Simulation summary

compound, space group, system, method, remark, result
ScInSe2, P63/mmc, "+2% biaxial strain in the (0001) plane, other dimensions held", PBEsol, -, "energy relative to the unstrained cell 5.980 meV/atom; mean in-plane stress, positive in tension 1.918 GPa"
β-Ga2O3, -, under biaxial strain of -1.5% in the (010) plane, r2SCAN, -, "energy relative to the unstrained cell 5.616 meV/atom; mean in-plane stress, positive in tension -5.586 GPa"
ordered In0.5Ga0.25Al0.25Sb0.75As0.25, P1, under biaxial strain of -2% in the (001) plane, LDA, -, "energy relative to the unstrained cell 6.166 meV/atom; mean in-plane stress, positive in tension -1.736 GPa"
zinc-blende ZnS, F-43m, "-3% uniaxial strain along [001], other dimensions held", Stillinger-Weber (force field), -, "energy relative to the unstrained cell 6.892 meV/atom; uniaxial stress, positive in tension -4.130 GPa"
sinoite (Si2N2O), -, under biaxial strain of +3% in the (001) plane, r2SCAN, -, "energy relative to the unstrained cell 24.83 meV/atom; mean in-plane stress, positive in tension 11.51 GPa"
AgCd2InS4, I-42m, -4.5% biaxial strain in the (001) plane, LDA, -, "energy relative to the unstrained cell 16.49 meV/atom; mean in-plane stress, positive in tension -2.511 GPa"
KNa2Au3SbP, R3m, under biaxial strain of +1.6% in the (0001) plane, PBEsol, -, "energy relative to the unstrained cell 2.098 meV/atom; mean in-plane stress, positive in tension 0.841 GPa"
hexagonal GaN, -, under biaxial strain of +1% in the (10-10) plane, GAM, -, "energy relative to the unstrained cell 2.328 meV/atom; mean in-plane stress, positive in tension 3.260 GPa"
chalcopyrite MgGeP2, -, under biaxial strain of +2% in the (100) plane, PBEsol, -, "energy relative to the unstrained cell 4.936 meV/atom; mean in-plane stress, positive in tension 1.768 GPa"
HfZrS4, P-3m1, +1.5% biaxial strain in the (0001) plane, LDA, -, "energy relative to the unstrained cell 4.529 meV/atom; mean in-plane stress, positive in tension 2.467 GPa"
SiSSe, C2/m, -3% biaxial strain in the (001) plane, vdW-DF3-opt1, doubtful: it relaxed to a cell whose proportions differ from the given one's by over 8%, "energy relative to the unstrained cell 11.85 meV/atom; mean in-plane stress, positive in tension -2.605 GPa"
Hf3Ge3N8, R-3m, +1.5% biaxial strain in the (11-20) plane, PBEsol, -, "energy relative to the unstrained cell 6.178 meV/atom; mean in-plane stress, positive in tension 5.643 GPa"